Formula	Symmetry	Theory	Remark	Result
GeH4	P212121	HSE	-	theoretical minimum direct band gap 7.22 eV; theoretical band gap with SOC 7.19 eV
AgRhSnS4	Imma	HSE	-	theoretical minimum direct band gap 1.92 eV; theoretical band gap with SOC 1.66 eV; theoretical direct band gap with SOC 1.92 eV
C₆H₂Cl₃NO₂	P-1	HSE	-	theoretical minimum direct band gap 3.51 eV; theoretical band gap with SOC 3.48 eV
C₁₂H₁₀O₁₂Pb₃	C2/c	HSE	-	theoretical minimum direct band gap 5.32 eV; theoretical band gap with SOC 4.95 eV; theoretical direct band gap with SOC 4.97 eV
GaCmTeO₆	P-31c	HSE	-	theoretical minimum direct band gap 4.62 eV; theoretical band gap with SOC 4.12 eV
Rb₂PuBr₄Cl₂	C2/m	HSE	-	theoretical minimum direct band gap 2.35 eV
Tl₂InAt₃	Immm	HSE	-	theoretical minimum direct band gap 1.56 eV; theoretical band gap with SOC 1.07 eV; theoretical direct band gap with SOC 1.07 eV
Rb₃Ho₃ThTe₈	R-3m	HSE	4f levels left out	theoretical minimum direct band gap 1.90 eV
Sr2Ca3As4	P21/c	HSE	-	theoretical minimum direct band gap 1.16 eV; theoretical band gap with SOC 1.03 eV
KY(BH₄)₄	Cmcm	HSE	-	theoretical minimum direct band gap 7.32 eV; theoretical band gap with SOC 7.31 eV
RbBaPuO₄	I4mm	HSE	-	theoretical minimum direct band gap 3.13 eV
CaTiOsO6	C2	HSE	-	theoretical minimum direct band gap 1.51 eV